| crystal | case | theory | remark | ⁷¹Ga quadrupole coupling C_Q (eQV_zz/h) [MHz] |
|---|---|---|---|---|
| amorphous InGaZnO4 (cooled at 270 K/ps) | Ga atom (bonded to 4 O; 3.51 Å from the defect) at an O vacancy (charge +2; the missing O was bonded to 2 In and 2 Zn; nearest metals In at 2.2 Å, In at 2.4 Å, Zn at 2.7 Å, Zn at 2.9 Å and Zn at 3.1 Å) | HSE06 on r²SCAN geometries | such values missed their lab check; a learned potential made the glass; the sign means little, as η is near 1 | 13.0 |